Calculated properties

Task: estimate the r²SCAN+rVV10 result for a surface Ru atom (bonded to 6 Al and 4 Ru, and to C of the adsorbate; 0.1 Å above the adsorbate-free surface's top heavy atom; one of 2 alike) beside reacted Co(CO)3(NO) (split into C2CoNO3 (on Al and Ru) and CO (on Ru)) on clean RuAl(110) (surface coverage 1.00 nm⁻²) (remark: other products may be lower).
Answer: shortest Ru–Al bond length 2.59 Å, Ru-Al bond length (max) 2.70 Å, shortest Ru–Ru bond length 2.90 Å, Ru-Ru bond length (max) 3.05 Å and d(Ru–C_ads) 1.97 Å